DFT results

We ran r2SCAN on rhombohedral intermetallic RhPt (space group R-3m) and found that its Rh–Pt nearest-neighbor distance is 2.73 Å.
We ran r2SCAN on rhombohedral intermetallic Pd4Cu3 (space group R-3m) and found that its Pd–Cu nearest-neighbor distance is 2.48 Å.
When orthorhombic K3Gd(BO3)2 (space group Pnnm) is calculated with r2SCAN, the B–O nearest-neighbor distance is 1.38 Å, the Gd–O nearest-neighbor distance is 2.29 Å and the K–O nearest-neighbor distance is 2.73 Å.
We ran r2SCAN on orthorhombic intermetallic CuAl3 (space group Pnma) and found that its Cu–Al nearest-neighbor distance is 2.48 Å.
We ran r2SCAN on orthorhombic ScPTe (space group Pnma) and found that its P–P nearest-neighbor distance is 2.39 Å, its Sc–P nearest-neighbor distance is 2.72 Å and its Sc–Te nearest-neighbor distance is 2.93 Å.
When monoclinic C7H2NBr2Cl (space group P21/m) is calculated with r2SCAN+rVV10, the C–H nearest-neighbor distance is 1.08 Å, the C–N nearest-neighbor distance is 1.16 Å, the C–C nearest-neighbor distance is 1.38 Å, the C–Cl nearest-neighbor distance is 1.72 Å and the C–Br nearest-neighbor distance is 1.88 Å.
When orthorhombic strontium silver vanadium sulfide (SrAg2VS4) (space group I222) is calculated with r2SCAN, the V–S nearest-neighbor distance is 2.23 Å, the Ag–S nearest-neighbor distance is 2.49 Å and the Sr–S nearest-neighbor distance is 3.16 Å.
We ran r2SCAN on orthorhombic intermetallic Ca6Al2Sn (space group Immm) and found that its Al–Al nearest-neighbor distance is 2.59 Å, its Ca–Al nearest-neighbor distance is 3.15 Å and its Ca–Sn nearest-neighbor distance is 3.33 Å.
We ran r2SCAN on cubic barium copper fluoride (BaCu4F12) (space group Im-3m) and found that its Cu–F nearest-neighbor distance is 1.94 Å and its Ba–F nearest-neighbor distance is 2.70 Å.
We ran r2SCAN on Co2PdSn4 (space group R-3m) and found that its Co–Sn nearest-neighbor distance is 2.56 Å and its Co–Pd nearest-neighbor distance is 2.68 Å.
When tetragonal intermetallic Mn2TiAl (space group P4/mmm) is calculated with r2SCAN, the Mn–Al nearest-neighbor distance is 2.68 Å and the Mn–Ti nearest-neighbor distance is 2.68 Å.
When tetragonal intermetallic Nb5GaSn2 (space group I4/mcm) is calculated with r2SCAN, the Ga–Ga nearest-neighbor distance is 2.58 Å, the Nb–Nb nearest-neighbor distance is 2.58 Å, the Nb–Ga nearest-neighbor distance is 2.76 Å and the Nb–Sn nearest-neighbor distance is 2.83 Å.
When trigonal intermetallic MgHf2Pd3 (space group P-3m1) is calculated with r2SCAN, the Hf–Pd nearest-neighbor distance is 2.76 Å and the Mg–Pd nearest-neighbor distance is 2.76 Å.
When CoRh2Se6 (space group C2/m) is calculated with r2SCAN, the Co–Se nearest-neighbor distance is 2.37 Å and the Rh–Se nearest-neighbor distance is 2.45 Å.
We ran r2SCAN on Ba4Al3Ge5 (space group P-6m2) and found that its Al–Ge nearest-neighbor distance is 2.52 Å, its Ge–Ge nearest-neighbor distance is 2.52 Å, its Ba–Ge nearest-neighbor distance is 3.51 Å and its Ba–Al nearest-neighbor distance is 3.60 Å.
We ran r2SCAN on hexagonal intermetallic Sc8FeGa3 (space group P63mc) and found that its Sc–Fe nearest-neighbor distance is 2.51 Å and its Sc–Ga nearest-neighbor distance is 2.76 Å.
When monoclinic magnesium iron gallium oxide (MgFeGa4O8) (space group Cm) is calculated with r2SCAN+U, the Ga–O nearest-neighbor distance is 1.88 Å, the Mg–O nearest-neighbor distance is 1.93 Å and the Fe–O nearest-neighbor distance is 2.07 Å.
When orthorhombic barium palladium phosphide (Ba2Pd8P) (space group Amm2) is calculated with r2SCAN, the Pd–P nearest-neighbor distance is 2.28 Å, the Pd–Pd nearest-neighbor distance is 2.69 Å and the Ba–Pd nearest-neighbor distance is 3.10 Å.
We ran r2SCAN on orthorhombic mercury vanadium oxide (HgV2O6) (space group Pbca) and found that its V–O nearest-neighbor distance is 1.60 Å and its Hg–O nearest-neighbor distance is 2.06 Å.
We ran r2SCAN+rVV10 on rhombohedral sodium gadolinium chloride (Na3GdCl6) (space group R3) and found that its Gd–Cl nearest-neighbor distance is 2.66 Å and its Na–Cl nearest-neighbor distance is 2.72 Å.
We ran r2SCAN on WNi3Zn2 (space group P4/mmm) and found that its Ni–Zn nearest-neighbor distance is 2.49 Å and its W–Ni nearest-neighbor distance is 2.62 Å.
We ran r2SCAN on tetragonal Li2BrCl (space group P-4m2) and found that its Li–Cl nearest-neighbor distance is 2.39 Å and its Li–Br nearest-neighbor distance is 2.51 Å.
When hexagonal yttrium bismuth antimonide (Y10Bi3Sb3) (space group P-62m) is calculated with r2SCAN+rVV10, the Y–Sb nearest-neighbor distance is 3.06 Å, the Y–Bi nearest-neighbor distance is 3.08 Å and the Y–Y nearest-neighbor distance is 3.12 Å.
We ran r2SCAN on tetragonal intermetallic Ti4IrAu (space group P4/mmm) and found that its Ti–Ir nearest-neighbor distance is 2.68 Å, its Ti–Ti nearest-neighbor distance is 2.79 Å and its Ti–Au nearest-neighbor distance is 2.84 Å.